Computed values

Q: What does CCSD(T)//PBE0-D3(BJ) give for the gas-phase reaction AlEt2Cl + HF → AlEtFCl + C2H6?
A: The reaction enthalpy at 298 K is -192.0 kJ/mol.

Task: estimate the r²SCAN+rVV10 result for one Ag atom on defect-free freestanding single-layer 1T-PtS2 (remark: not checked against measurements; the highest hop lies on one face, not in the crossing).
Answer: barrier to pass through the sheet from where it lands 3.13 eV

Q: What does rev-vdW-DF2 give for dissociation of adsorbed Co(CH3CH(CH2)NC(CH3)NCH(CH3)CH3) into adsorbed Co and adsorbed CH3CH(CH2)NC(CH3)NCH(CH3)CH3 on Co/Si-terminated CoSi(100) (remark: DFT didn't follow the whole path)?
A: The Co-N distance in the transition state (breaking bond) is 2.20 Å, the magnitude of the transition state's imaginary frequency (rigid slab) is 11 cm-1, the net Bader charge on the adsorbate in the transition state is -1.09 e and the zero-point correction to the forward barrier is 0.01 eV.

Q: What does r2SCAN give for hcp titanium(0001) / CsCl-structured RuAl(110) (listed from the bottom up, matched at 10:6 surface cells, strained by up to 0.8%, each crystal's close-packed rows turned from the last one's by 19°) (remark: an idealized interface)?
A: The interlayer spacing (between the lower Ti and the upper RuAl) is 2.28 Å, the shortest Ti-Al distance (between the lower Ti and the upper RuAl) is 2.62 Å and the shortest Ti-Ru distance (between the lower Ti and the upper RuAl) is 2.32 Å.

Task: estimate the optB88-vdW//r²SCAN+rVV10 result for the reaction HfCp(NMe2)3 → C11H22HfN3* + H* (by C-H scission; HfCp(NMe2)3 = (cyclopentadienyl)tris(dimethylamido)hafnium) at a full inhibitor layer of methanethiol (bound by MeSH → CH3S* + ½ H2; 6.1 per nm²) on Cu(111) (clean surface) (1.48 nm² cell) (remark: not checked against measurements; other bonds change too; the inhibitors move aside, over an unknown barrier).
Answer: reaction energy (from the separated reactants to the adsorbed products) 0.46 eV

Q: What does RPBE//r²SCAN+rVV10 give for the reaction GeH4(g) → GeH3* + H* (dissociative adsorption) at the two atoms of one dimer (bare Si and bare Si) on bare Si(001)-2×1 surface with one Sb atom buried just below the reaction site (2.36 nm² cell) (remark: not checked against measurements)?
A: The adsorption energy before reaction (negative if bound) is -0.01 eV and the reaction energy (from the separated reactants to the product) is -1.61 eV.

Task: estimate the rev-vdW-DF2//r²SCAN+rVV10 result for the reaction [C5H7O2]* + Mo(CO)6 → [C5H7O2]Mo(CO)5* + CO at a full inhibitor layer of acetylacetone (enol) (bound by Hacac + NH2* → C5H7O2* + NH3; 3.4 per nm²) on a-Si3N4 with 4.3 NH2/nm² and 4.3 NH/nm² (1.16 nm² cell) (remark: not checked against measurements; its edge-sharing tetrahedra may be unusually reactive; one patch of a glass that a learned potential made; the slab has a lower form).
Answer: transition-state energy (relative to the separated reactants) 0.75 eV, activation barrier (from the adsorbed state) 1.17 eV, reaction energy (from the separated reactants to the adsorbed products) 0.40 eV and reaction energy (from the separated reactants to the separated products) 0.35 eV

Q: What does RPA on r²SCAN's orbitals give for an excess Na atom in non-crystalline LaAlO3 (charge +1, mean over cells) (remark: not checked against measurements; a learned potential made the glass; from 1 of 2 cells)?
A: The change from r2SCAN in the barrier to migrate 10 Å from its lowest site is 0.04 eV.

Task: estimate the r²SCAN-D4/SMD//B3LYP-D4 with no outer waters result for the aqueous half-reaction [SnF3(OH)2(H2O)]⁻ + 2 H⁺ + 2 e⁻ ⇌ [SnF3]⁻ + 3 H2O (remark: the same calculation in ωB97M-V/SMD missed its lab check; the method's mean absolute error on like measurements is 0.26 V).
Answer: standard reduction potential vs SHE 0.22 V

Q: What does r²SCAN ΔSCF on r²SCAN+rVV10 geometries give for an N atom (in C6H16N, which has no bond to the surface; bonded to H and 3 C; donating an H bond to O) of reacted NEt3 (turned into C6H16N (with H from the slab, with no bond to the surface)) on SiO2 (amorphous, 4.1 surface OH per nm²) (coverage 0.69 per nm²) (remark: not checked against measurements; one small patch, and a learned potential made the glass; the surface is metastable, as it has a lower form; other products may be lower)?
A: The core-level N 1s binding-energy shift (relative to N bonded to 3 C in gaseous NEt3) is 2.74 eV, the initial-state part of the N 1s shift (relative to N bonded to 3 C in gaseous NEt3) is 3.49 eV and the final-state (screening) part of the N 1s shift (relative to N bonded to 3 C in gaseous NEt3) is -0.75 eV.

Task: estimate the ωB97M-V/SMD//B3LYP-D4 result for Sn–O bond cleavage in Sn(OH)3-OSn(OH)3 (a cluster model of SnO2) by HF2⁻ in aqueous solution (1 further explicit water, etchant at 1 mol/L, a path on which the metal first binds the new group) (remark: this method missed its lab check; includes the metal's uptake of water; the metal may hold too few waters; with so few waters the separated reactants lie too high, so the etchant seems too reactive; forms with a further bridge, which can be much lower, were left out).
Answer: Gibbs energy of the third intermediate relative to the separated reactants (with the bond whole and a new group other than water on the metal, 25 °C) -123.2 kJ/mol, Gibbs energy of the fourth transition state relative to the separated reactants (Sn-O breaks, 25 °C) -78.1 kJ/mol and Gibbs energy of the product complex relative to the separated reactants (25 °C) -81.0 kJ/mol

Q: What does PBE0-D3(BJ) give for gaseous SbCl2(NCO)?
A: The dipole moment is 3.15 D, the HOMO energy is -8.82 eV, the calculated HOMO-LUMO gap is 6.74 eV, the zero-point energy is 40.8 kJ/mol, the standard entropy at 298 K is 384 J/(mol K) and the harmonic wavenumber of the strongest infrared band is 2330 cm-1.

Task: estimate the r²SCAN+rVV10 result for a C atom (bonded to 3 H and O; one of 4 alike) of intact adsorbed Ti(OMe)4 on bare Si(100), with buckled dimers (p(2×2)) (coverage 0.85 per nm²).
Answer: bond length C-H 1.09 Å, bond length C-O 1.40 Å and height above the adsorbate-free surface's top heavy atom 3.3 Å

Q: What does r2SCAN give for Co at the Σ5 symmetric tilt grain boundary on the (210) plane with [001] tilt axis in fcc Ir (substituting on the most open Ir site, one solute atom per 0.83 nm²) (remark: this method missed its lab check)?
A: The segregation energy from a substitutional site in bulk Ir (negative if bound) is 0.24 eV.

Task: estimate the HSE06 result for the Mg_Zn-V_O complex in GaInO4Zn (P2/m) (with its cations ordered, on the O site with 3 In + 1 Zn neighbours at a mean 2.12 Å, net spin 1 μB at charge +1 and 0 μB at charge 0, in a metastable form at charge 0) (remark: one charge is never the lowest (negative U); the pair isn't bound at some charges; such values missed their lab check).
Answer: emission width at 0 K (hole capture at charge 0) 0.43 eV

Task: estimate the HSE06 result for Ca on Zr's site in monoclinic ZrO2 (P21/c) (in its lowest form at each charge) (remark: not checked against measurements).
Answer: change in formation energy at a hydrostatic volume change of -1.5% (charge -2, Fermi level at the valence band top) 163 meV, change in formation energy at a hydrostatic volume change of +1.5% (charge -2, Fermi level at the valence band top) -142 meV, change in formation energy at -2% biaxial strain in the (001) plane (charge -2, Fermi level at the valence band top) 493 meV, change in formation energy at +2% biaxial strain in the (001) plane (charge -2, Fermi level at the valence band top) -397 meV, change in formation energy at -1% strain under uniaxial stress along [100] (charge -2, Fermi level at the valence band top) 117 meV and change in formation energy at +1% strain under uniaxial stress along [100] (charge -2, Fermi level at the valence band top) -118 meV